DFT results

When a dilute Tc solute in beta-ZrSi [Cmcm] is calculated with r2SCAN meta-GGA, the solution energy of Tc on the Si site is 0.99 eV, the heat of solution of technetium on the silicon sublattice at the solubility limit is 1.87 eV, the misfit volume of substitutional technetium on the silicon sublattice is 7.4 Å3 and the Eb(Tc_Si–vacancy) is 0.39 eV.